Calculations on the reaction Pt(CH3)2(CO)2* → Pt(CH3)2(CO)* + CO* on Si-terminated PtSi(011) (axes b < a < c) precovered with 5.7 Cl per nm² (in-plane cell area 1.58 nm²) with rev-vdW-DF2 (remark: this method missed its lab check on clean surfaces' barriers) yield a transition-state level on the energy profile, with the gas-phase reactant as zero of 0.87 eV. With HSE06, we obtain for a defect pair of a vacant O site and Ti on the Mg site (VO–TiMg) in periclase (MgO) (charge +1, spin 1/2, about C2v symmetry, nucleus: Ti with 5 O at 2.01 to 2.13 Å, part of the defect and with the most spin) a spin density integrated over the atom's Voronoi cell of 0.920 electrons, an integrated s spin density inside the atomic PAW sphere of 0.008 electrons, a Np↑ − Np↓ in the atom's PAW sphere of 0.009 electrons and a Nd↑ − Nd↓ in the atom's PAW sphere of 0.852 electrons. Calculations on Al(CH2CHCH2)(CH3)2 surface species on a NiAl(100) slab with aluminum termination with RPBE//rev-vdW-DF2 (remark: the same calculation in rev-vdW-DF2 missed its lab check) yield a binding energy to the surface (negative if bound) of -1.39 eV and a formation energy (reference species: Al(s), CH4(g), H2(g)) of 3.65 eV. Calculations on SiH3SiH2SiH2/CoSi2(110) with mixed Co/Si termination with rev-vdW-DF2 (remark: a bond is so stretched that an adsorbate may be little more than its pieces; some starts fell apart, so it may be short-lived) yield a net Bader charge of the adsorbate of -0.02 e, a ΔΦ upon adsorption (1 adsorbate per 1.21 nm²) of -0.11 eV and an upper end of the adsorbate's harmonic vibrational spectrum of 2118 cm^-1. Calculations on an O atom (neighbours Ga at 1.81 Å (which has 4 O), Ga at 1.84 Å (4 O), Ga at 2.06 Å (6 O)) in amorphous In-Ga-O with In:Ga = 1:5 (quenched sample no. 3, free of defects) with r2SCAN ΔSCF (remark: not checked against measurements; a learned potential made the glass) yield an O 1s binding energy relative to the average for oxygen in the defect-free film of 0.19 eV. Calculations on a Zr atom (bonded to 4 Cl, and to O of the surface) of intact adsorbed ZrCl4 on α-quartz SiO2(10-10) with 7.6 vicinal ≡Si-OH per nm² (at a coverage of 0.76/nm²) with r2SCAN on r2SCAN+rVV10 geometries yield a Bader charge on Zr in the ground state of 2.40 e, a net Bader charge of the core-ionized zirconium atom, core-hole charge included of 2.34 e and a Bader electrons gained by the adsorbate upon core-hole creation (overestimates the charge transfer) of 0.13. Calculations on the removal of one surface atom as SrF2(g) on bare TiO2-terminated tetragonal SrTiO3(001) after adsorption of 9.9 HF per nm² (surface area of 1.21 nm² per cell) with r2SCAN+rVV10 (remark: not checked against measurements; a rebuilt layer, which a real surface needn't reach; an upper bound) yield a minimum removal energy over the sites sampled, any ligands coming from the surface of 5.72 eV. Calculations on an O vacancy capturing one H in amorphous In-La-O (In:La = 5:1) (EF − E_CBM = 0, vs. ½O2 and ½H2) with HISS (remark: a learned potential made the glass; not checked against measurements) yield a formation energy standard deviation among defect sites, charge +1 of 0.28 eV.